Q: What does r2SCAN+rVV10 give for Na5Cd4ReO10 in C2/m?
A: The crystallographic density D$_x$ is 6.14 g/cm^3, the signed distance to the hull of all other phases (positive above) is 57 meV/atom and the cohesive energy is 4.01 eV atom⁻¹.

Q: What does DFT-r2SCAN give for Cu$_6$ZnSn in P2$_1$/m, #11?
A: The average volume per atom is 13.0 Å^3/atom.

Q: What does DFT-r2SCAN give for Ti$_2$BC in C2/m, #12?
A: The formation energy is -0.96 eV atom⁻¹.

Q: What does r2SCAN+rVV10 give for Ba$_5$Sb$_3$ in P6$_3$/mcm, #193 (remark: the magnetic order is undecided)?
A: The largest atom-resolved magnetic moment is 0.06 μB and the saturation magnetization is 0.03 T.

Task: estimate the r2SCAN+U result for BaYCuFeO$_5$ in I4/mmm, #139.
Answer: magnetic moment per atom 0.00 Bohr magnetons per atom

Task: estimate the DFT-PBEsol result for NbFeSi in Pnma.
Answer: compression modulus 236 GPa

Task: estimate the DFT-r2SCAN result for Co$_2$In$_2$Si$_3$ in P$\bar{3}$m1, #164.
Answer: crystallographic density D$_x$ 6.32 g/cm^3, cohesive energy 4.29 eV atom⁻¹ and DOS at E$_F$ 0.32 per eV per atom

Task: estimate the DFT-HSE06 result for Sc$_3$CHS$_2$ in R3m, #160.
Answer: theoretical smallest valence-to-conduction band separation at the same k-point 1.77 eV

Task: estimate the DFT-r2SCAN result for HfTi$_2$O$_6$ in Pca2$_1$, #29.
Answer: crystallographic density D$_x$ 6.41 g/cm^3, signed distance to the hull of all other phases (positive above) 13 meV/atom and cohesive energy 7.11 eV atom⁻¹

Task: estimate the DFT-r2SCAN result for CsAg(NO$_3$)F(10$\bar{1}$3) surface in P$\bar{6}$m2, #187.
Answer: surface energy per unit area 0.22 J/m²

Q: What does DFT-r2SCAN give for MgSi3S2 in R-3m?
A: The formation energy is -0.74 eV atom⁻¹.

Q: What does DFT-r2SCAN give for Fe5SiB2 in I4/mcm?
A: The elastic shear modulus is 127 GPa and the modulus of elasticity is 316 GPa.

Task: estimate the r2SCAN+U result for FeF$_4$ (iron(IV) fluoride) in Fdd2, #43.
Answer: signed distance to the hull of all other phases (positive above) 37 meV/atom

Q: What does DFT-r2SCAN give for SrZnTe2 in P42/mmc?
A: The crystallographic density D$_x$ is 5.45 g/cm^3, the signed distance to the hull of all other phases (positive above) is 183 meV/atom and the cohesive energy is 3.07 eV atom⁻¹.

Q: What does DFT-r2SCAN give for Cu$_2$Zn$_3$O$_4$ in P$\bar{3}$m1, #164?
A: The crystallographic density D$_x$ is 7.18 g/cm^3, the signed distance to the hull of all other phases (positive above) is 164 meV/atom, the cohesive energy is 3.72 eV atom⁻¹ and the DOS at E$_F$ is 0.33 per eV per atom.

Q: What does r2SCANh give for MgB$_{12}$H$_9$ in P$\bar{3}$m1, #164?
A: The average volume per atom is 10.5 Å^3/atom.

Q: What does r2SCAN+rVV10 give for AgZn2InSe4 in P3m1?
A: The crystallographic density D$_x$ is 6.18 g/cm^3, the signed distance to the hull of all other phases (positive above) is 35 meV/atom and the cohesive energy is 3.13 eV atom⁻¹.

Task: estimate the DFT-HSE06 result for SbI$_2$Cl in P1, #1.
Answer: theoretical E$_{gap}$ 2.95 eV

Q: What does derived from AFQMC on cohesion (with the RPA's size correction) give for CuAu-type CGSe?
A: The electron correlation contribution to the cohesive energy is 1.65 eV atom⁻¹.

Q: What does r2SCAN+rVV10 give for MgNiFeSnSe$_4$ in Pm, #6?
A: The formation energy is -0.60 eV atom⁻¹.

Task: estimate the DFT-r2SCAN result for cubic perovskite lead(II) zirconate.
Answer: compression modulus 171 GPa
As measured, PbZrO3 (orthorhombic perovskite, Pbam) has a bulk modulus of 154 GPa.

Task: estimate the DFT-r2SCAN result for TiC$_8$ in P6/mmm, #191.
Answer: largest atom-resolved magnetic moment 1.11 μB, saturation magnetization 0.00 T, absolute value of the spin polarization at E$_F$ 0.00 % and min(E$_{non}$-FM) − E$_{FM}$ -26 meV per magnetic atom

Task: estimate the r2SCAN+U result for Ca$_5$MgMn$_2$As$_2$F$_{10}$ in R$\bar{3}$m, #166.
Answer: magnetic moment per atom 0.00 Bohr magnetons per atom

Q: What does PBEsol+U+V (each end's U and V by linear response) give for olivine lithium cobalt(II) phosphate (element: Li)?
A: The average voltage for full Li extraction (PBEsol+U+V) is 4.55 V.